First-principles data

Within DFT-r2SCAN, InGa₃N₄ (Cm) (remark: signs depend on the cell's orientation) is found to have a piezoelectric polarisation per unit strain, e11 of 0.28 C/m², a piezoelectric polarisation per unit strain, e12 of -0.27 C/m², a piezoelectric polarisation per unit strain, e13 of -0.16 C/m², a piezoelectric polarisation per unit strain, e15 of 0.63 C/m², a piezoelectric polarisation per unit strain, e24 of -0.46 C/m² and a piezoelectric polarisation per unit strain, e26 of -0.15 C/m². Sr₂CrTaO₆ (Fm-3m) was studied in DFT-HSE06, where its ε∞ equals 4.42, its refractive index n equals 2.10, its birefringence Δn equals 0.000, its normal-incidence reflectance below the band gap equals 0.126 and its high-frequency polarizability α∞ equals 15.7 Å³ per formula unit. Within r2SCAN with spin–orbit coupling, Ge₂SeS (P2₁/m) (remark: The undoped crystal's own electrons and holes change the coefficient by 10 μV/K or more up to 10¹⁸ per cm³ at 900 K, and the second set's often at heavier doping and lower temperature too. Those values hang on the gap, and on giving electrons and holes the same relaxation time. r2SCAN usually makes a gap too narrow. HSE06 gives these bands a gap of 1.52 eV) is found to have a S_undoped(600 K) of -475 μV/K and a S_undoped(900 K) of -332 μV/K. MnAu₄ (I4/m) was studied in DFT-r2SCAN, where its dω_max/dP equals 3.3 cm-1/GPa, its mode Grüneisen parameter of the highest-frequency phonon equals 2.90, its smallest Gruneisen parameter of phonon modes at 50 cm-1 and above equals 2.9 and its bulk modulus B equals 141 GPa. Within HSE06 with spin–orbit coupling, n-type carriers in Ag₂SnF₆ (P4₂/mnm) is found to have a peak thermoelectric power factor per relaxation time at 300 K of 3.0 ×10¹⁰ W/(m K² s), a peak thermoelectric power factor per relaxation time at 600 K of 8.6 ×10¹⁰ W/(m K² s) and a peak thermoelectric power factor per relaxation time at 900 K of 16 ×10¹⁰ W/(m K² s). SrRu4Sb12 (Im-3) was studied in DFT-r2SCAN (remark: without LO-TO splitting), where its highest Γ-point phonon frequency equals 221 cm⁻¹. Within DFT-r2SCAN, SrSi7P10 (P1) (at 300 K) is found to have a median mean free path of heat carriers of 6.3 nm, a median heat-carrier speed of 2.0 km/s and a median τ of heat-carrying phonons of 4.4 ps. ZnInGaSe₂S₂ (C2) was studied in DFT-r2SCAN, where its refractive index for light polarized at θ = 85° from z and φ = 180° from x equals 2.436, its index of refraction for b-polarized light equals 2.455 and its refractive index for light polarized at θ = 5° from z and φ = 0° from x equals 2.473.